DFT results

1. amorphous InGaZnO4 (cooled at 3 K/ps), O atom (bonded to 2 In, 1 Ga and 1 Zn; 2.70 Å from the defect) at interstitial H (charge -1; as H on metal; nearest metals Ga at 1.7 Å, Zn at 1.8 Å, Ga at 2.5 Å, In at 2.9 Å and In at 3.2 Å): r2SCAN (remark: not checked against measurements; a learned potential made the glass; usually not the lowest form at this charge; without the cell's charged background, about 0.2 eV higher per unit of positive charge; with the core hole its sign may differ) O 1s XPS binding energy shift (initial-state approximation) referenced to the mean of all O sites in the defect-free film -0.16 eV, initial-state chemical shift of the O 1s XPS binding energy from the same atom's defect-free value -0.22 eV